Calculated properties

crystal & symmetry & theory & result \\
\hline
B3 Cr5 & I4/mcm & r²SCAN with the coupling to phonons & electronic specific heat coefficient γ calculated with r2SCAN 20.11 mJ/(mol K²) \\
Ni5H4 & R-3m & r²SCAN & net magnetization 0.00 μ_B/atom \\